Calculated properties

| Formula | Case | Method | Remark | ⁶⁷Zn NQCC (C_Q) [MHz] |
|---|---|---|---|---|
| amorphous InGaZnO4 (cooled at 270 K/ps) | Zn atom (bonded to 5 O; 3.86 Å from the defect) at an O vacancy (charge +2; the missing O was bonded to 2 In and 1 Zn; nearest metals Zn at 2.0 Å, In at 2.0 Å, In at 2.6 Å, Ga at 3.1 Å and Ga at 3.2 Å) | LAK on r²SCAN geometries | such values missed their lab check; a learned potential made the glass | 31.4 |